DFT results

PtInAl (I-4m2), neutral Al vacancy, under +3.6% of biaxial strain in the (001) plane, 24-atom cell, from the pure elements by PBEsol (remark: doubtful) -> formation energy 2.0 eV
Sb2Se3 (Pnma, No. 62), two-dimensional crystal, 1 monolayer by r2SCAN+D4 -> electron affinity 4.3 eV; vs experimental value: Sb2Se3 (Pnma): electron affinity = 4.15 eV